Calculated properties

| Crystal | Symmetry | Theory | Average volume per atom [Å^3/atom] |
|---|---|---|---|
| Fe₂Al₂Se₅ (iron aluminum selenide) | Cm | r²SCAN+U+rVV10 | 22 |
| TaFe₂B₂ (tantalum iron boride) | P4/mbm | r2SCAN | 10 |